Simulation summary

PBEsol ΔSCF on r2SCAN+rVV10 geometries gives a surface Hf atom (bonded to 3 O and 3 F, and to N of the adsorbate; 2.7 Å below the adsorbate-free surface's top heavy atom) beside intact adsorbed NH3 on am-HfO2 with a surface F concentration of 6.7 at./nm² (adsorbed at an areal density of 0.84/nm²) (remark: its lab check passed, but had no case like this; one small patch, and a learned potential made the glass; the surface is metastable, as it has a lower form; its calibration, in a metal, may not carry over; a bond of the surface opens; less sure for a transition metal in a compound) a core-level Hf 4f7/2 binding energy (from the vacuum level of the adsorbate-free surface, calibrated to one measured line) of 22.13 eV.